Mn substituting for Fe in L12 FePd3 (space group Pm-3m) (25% Mn) was studied in DFT-PBE, where its lattice constant a equals 3.895 Å, its mean distance from the doped site to its 12 nearest neighbours equals 2.767 Å and its change in volume per atom equals 0.502 %. PtPdSi2 (space group P21/m) was studied in DFT-PBEsol, where its lattice constant a equals 5.545 Å, its lattice constant b equals 3.550 Å and its lattice constant c equals 5.985 Å. An Ag atom occupying a Na lattice site in NaLiPt4 (space group F-43m) (on 1 of 4 sublattice sites) was studied in DFT-PBE, where its lattice constant a equals 7.498 Å, its mean distance from the doped site to its 16 nearest neighbours equals 3.108 Å and its change in volume per atom equals -0.483 %. Sc2O3 (space group R-3c) was studied in DFT-PBEsol, where its lattice constant a equals 5.322 Å, its lattice constant c equals 14.15 Å, its density equals 3.957 g/cm³, its mean distance to the nearest neighbour equals 2.060 Å and its shortest distance between two atoms equals 2.060 Å. In the lab, Sc2O3 (cubic, Ia-3) shows a density of 3.841 g/cm³ (theoretical density).